- bare α-quartz SiO2(0001), closed by siloxane bridges, recoil ejection of Si from the surface, kick along the outward normal to the Si atom, which has 4 Si-O bonds to the surface and lies 0.63 Å below the highest atom, 1.44 nm² cell at 0 K, one trajectory after a recoil of 26.31 eV: r2SCAN molecular dynamics PE gain (t = 37.79 fs) 18.90 eV, PE gain (t = 48.19 fs) 20.35 eV, PE gain (t = 58.22 fs) 21.25 eV, PE gain (t = 71.94 fs) 22.04 eV, PE gain (t = 84.36 fs) 22.69 eV
- bare (111) face of Pt, one impact of a neutral 6.8 eV Xe atom, incident at 30° from the normal, on a line that passes 1.34 Å from Pt at the top and 1.09 Å from Pt at the top, slab at 0 K, depths below the host's highest atom, negative above it: r2SCAN molecular dynamics (remark: one trajectory, not a mean) PE gain (t = 395.5 fs) 1.36 eV
- clean Si(100)-p(2×2) buckled-dimer surface after addition of 13.5 Cl atoms per nm², recoil ejection of Cl from the surface, kick along the outward normal to the Cl atom, which has 1 Cl-Si bond to the surface and is outermost, 1.18 nm² cell at 0 K, one trajectory after a recoil of 5.748 eV: r2SCAN molecular dynamics PE gain (t = 9.63 fs) 1.01 eV, PE gain (t = 21.14 fs) 2.30 eV, PE gain (t = 35.3 fs) 3.32 eV, PE gain (t = 50.11 fs) 4.01 eV, PE gain (t = 72.48 fs) 4.48 eV, PE gain (t = 104.28 fs) 4.49 eV
- clean (100) surface of Si₀.₅Ge₀.₅ with a p(2×2) arrangement of buckled dimers, one impact of a neutral 50 eV Ar atom, incident at 75° from the normal, on a line that passes 1.98 Å from Ge at the top and 1.95 Å from Si 0.9 Å below the top, slab at 0 K, depths below the host's highest atom, negative above it: r2SCAN molecular dynamics (remark: one trajectory, not a mean) PE gain (t = 156.2 fs) 1.04 eV
- β-Si3N4(0001) with 6.0 F and 6.0 NH per nm², recoil ejection of H from the surface, kick along the outward normal to the H atom, which has 1 H-N bond to the surface and lies 0.45 Å below the highest atom, 1.50 nm² cell at 0 K, one trajectory after a recoil of 5.455 eV: r2SCAN molecular dynamics PE gain (t = 1.8 fs) 2.14 eV, PE gain (t = 4.46 fs) 4.26 eV, PE gain (t = 10.15 fs) 5.02 eV, PE gain (t = 16.85 fs) 5.06 eV, PE gain (t = 24.91 fs) 5.06 eV, PE gain (t = 33.11 fs) 5.06 eV
- bare (111) face of Cu, one impact of a neutral 15 eV Ar atom, incident along the normal, on a line that passes 0.71 Å from Cu at the top and 1.90 Å from Cu at the top, slab at 0 K, depths below the host's highest atom, negative above it: r2SCAN molecular dynamics (remark: one trajectory, not a mean) PE gain (t = 53 fs) 6.11 eV, PE gain (t = 70.6 fs) 5.08 eV, PE gain (t = 86.8 fs) 6.87 eV, PE gain (t = 102.3 fs) 6.38 eV, PE gain (t = 117.5 fs) 7.21 eV, PE gain (t = 132.7 fs) 7.38 eV
- graphite(0001) slab, one impact of a neutral 56 eV Ar atom, incident along the normal, aimed at a point 0.1 Å from the middle of the widest gap between the top atoms, on a line that passes 1.32 Å from C at the top and 1.36 Å from C at the top, slab at 0 K, depths below the host's highest atom, negative above it: r2SCAN molecular dynamics (remark: the total energy wasn't well conserved; one trajectory, not a mean) PE gain (t = 188.8 fs) 17.05 eV, PE gain (t = 684.5 fs) 15.76 eV
- bare monoclinic ZrO2(-111), recoil ejection of O from the surface, kick along the outward normal to the O atom, which has 3 O-Zr bonds to the surface and lies 0.45 Å below the highest atom, 1.33 nm² cell at 0 K, one trajectory after a recoil of 10.53 eV: r2SCAN molecular dynamics PE gain (t = 4.86 fs) 1.15 eV, PE gain (t = 10.25 fs) 3.72 eV, PE gain (t = 15.64 fs) 5.89 eV, PE gain (t = 23.83 fs) 7.43 eV, PE gain (t = 33.71 fs) 8.24 eV, PE gain (t = 43.21 fs) 8.70 eV
- F-modified TiN(100) (5.6 F nm⁻² added to the bare surface), recoil ejection of TiF from the surface, kick along the outward normal to the group TiF as a whole, which has 5 Ti-N bonds to the surface and whose Ti lies 1.79 Å below the highest atom, 0.71 nm² cell at 0 K, one trajectory after a recoil of 8.993 eV: r2SCAN molecular dynamics PE gain (t = 10.15 fs) 0.71 eV, PE gain (t = 21.66 fs) 2.44 eV, PE gain (t = 34.67 fs) 4.60 eV, PE gain (t = 50.7 fs) 5.60 eV, PE gain (t = 70.35 fs) 6.84 eV, PE gain (t = 95.61 fs) 6.89 eV
- NiAl(110) surface without adsorbates, recoil ejection of Al from the surface, kick along the outward normal to the Al atom, which has 6 Al-Ni and 4 Al-Al bonds to the surface and is outermost, 0.92 nm² cell at 0 K, one trajectory after a recoil of 6.623 eV: r2SCAN molecular dynamics PE gain (t = 72.89 fs) 5.29 eV, PE gain (t = 87.97 fs) 5.63 eV
- bare W(100), one impact of a neutral 8 eV He atom, incident along the normal, on a line that passes 1.36 Å from W at the top and 1.23 Å from W 1.5 Å below the top, slab at 0 K, depths below the host's highest atom, negative above it: r2SCAN molecular dynamics (remark: one trajectory, not a mean) PE gain (t = 100.5 fs) 0.75 eV
- fluorinated m-HfO₂(1̄11) slab with F coverage of 18.3 nm⁻², one impact of a neutral 15 eV Ar atom, incident along the normal, aimed at a point 0.1 Å from the highest Hf atom, on a line that passes 0.54 Å from F 1.8 Å above the top and 0.10 Å from Hf at the top, slab at 0 K, depths below the host's highest atom, negative above it: r2SCAN molecular dynamics (remark: the total energy wasn't well conserved; one trajectory, not a mean) PE gain (t = 64.2 fs) 7.26 eV, PE gain (t = 92.9 fs) 7.78 eV, PE gain (t = 119.9 fs) 7.90 eV, PE gain (t = 140.9 fs) 8.08 eV, PE gain (t = 182.9 fs) 6.79 eV, PE gain (t = 203.9 fs) 5.92 eV
- bare (110) face of Mo, one impact of a neutral 15 eV Ar atom, incident along the normal, on a line that passes 0.87 Å from Mo at the top and 0.84 Å from Mo 2.1 Å below the top, slab at 0 K, depths below the host's highest atom, negative above it: r2SCAN molecular dynamics (remark: one trajectory, not a mean) PE gain (t = 166.5 fs) 4.69 eV, PE gain (t = 292.5 fs) 3.69 eV